First-principles data

According to r2SCAN with HSE06 band edges, vanadium incorporated on the Ca sublattice in orthorhombic ordered Sr0.75Ca0.25O (Cmmm) (at the chemical potential limit most favorable to the defect) has an E_f(q = +3, E_F = E_VBM) of -5.98 eV, an E_f(q = +2, E_F = E_VBM) of -4.19 eV, an E_f(q = +1, E_F = E_VBM) of -1.68 eV and an E_f(q = 0, E_F = E_VBM) of 1.31 eV. At the r2SCAN with HSE06 band edges level, Si on B's site in Li3BN2 (P21/c) shows a zero-phonon line for hole capture in charge state -1 of 2.67 eV, a reorganization energy for hole capture by the q = -1 defect of 0.80 eV, an avg. phonon energy (h⁺ capture at q = -1) of 81 meV, a classical activation energy for non-radiative capture of a hole by the defect with charge -1 of 1.10 eV, a free-to-bound emission peak (radiative hole capture, initial q = -1) of 1.88 eV and an emission FWHM at 300 K for hole capture in charge state -1 of 0.63 eV. According to r2SCAN, the rhombohedral Gd-Al compound GdAl3 (10-11) surface (R-3m) (half a layer of GdAl termination above Gd) has a surface energy per unit area of 1.26 J m⁻². At the r2SCAN level, hexagonal SrV6O11 (strontium vanadium oxide) (P63/mmc) shows a first-neighbor distance r(V–O) of 1.83 Å and a first-neighbor distance r(Sr–O) of 2.73 Å. According to r2SCAN+rVV10, the (110) face of tetragonal AgCd2AlSe4 (silver cadmium aluminum selenide) (I-42m) (Se termination above 2 Cd, from the bulk band edges) has an ionisation energy of 6.00 eV. According to r2SCAN with HSE06 band edges, Cd vacancy in CdBe2Se3 (Fdd2) (in the growth that favours it most) (remark: further charges may be stable) has a formation energy with the Fermi level at midgap of 0.25 eV. According to r2SCAN, a self-trapped electron in tetragonal AsBaFMg (P4/nmm) (remark: no self-trapped carrier was found) has a polaron self-trapping energy of 0.00 eV. At the r2SCAN+U level, the farringtonite-type Co2MgO8P2 (010) surface (half a layer of Mg termination above O, from the bulk band edges) shows a CBM depth below vacuum of 2.81 eV. According to PBE0, the Li_Zn-Sn_Ga complex in monoclinic InGaZnO4 (indium gallium zinc oxide) (P2/m) (atomically ordered alloy) has a binding energy of the complex (Li_Zn (q = +1) + Sn_Ga (q = +1) → (Li_Zn-Sn_Ga) (q = +2), > 0 is attractive) of -0.09 eV, a binding energy of the complex (Li_Zn (q = 0) + Sn_Ga (q = +1) → (Li_Zn-Sn_Ga) (q = +1), > 0 is attractive) of 0.08 eV and a binding energy of the complex (Li_Zn (q = -1) + Sn_Ga (q = +1) → (Li_Zn-Sn_Ga) (q = 0), > 0 is attractive) of 0.49 eV. At the r2SCAN+rVV10 with HSE06 band edges level, the V_I defect in orthorhombic RbI3 (rubidium triiodide) (Pnma) (4c site (0.34, 0.25, 0.35), in equilibrium with the host's decomposition products) (remark: From another starting structure this defect rearranged the whole cell, so a lower form exists, its energies are upper limits, and its levels may be wrong) shows a formation energy with the Fermi level at midgap of 0.84 eV. At the r2SCAN level, a self-trapped electron in beta-lithium orthophosphate (remark: no self-trapped carrier was found) shows a polaron self-trapping energy of 0.00 eV. At the r2SCAN level, the monoclinic AgAs2O8Sr2 (001) surface (C2/m) (O termination above O and Sr) shows an isotropic surface stress f (tensile positive) of 0.6 N/m.